DFT results

TaSiAs (space group P4/nmm), Ge(Si), 1 in 8 by AM05 (remark: doubtful: it includes the strain energy of another functional's geometry) → substitution energy 0.64 eV
Mg3PAs (space group Cmme) by PET-OMAD-S (machine-learned potential) → volume 22.3 Å³ per atom
Ge2SSe (space group P21/m), sheet, 2 layers by LDA → electron affinity 3.86 eV
Zr3MoC4 (space group C2/m), (0 1 0) surface, 4.9 Å film by r2SCAN+rVV10 → work function 3.58 eV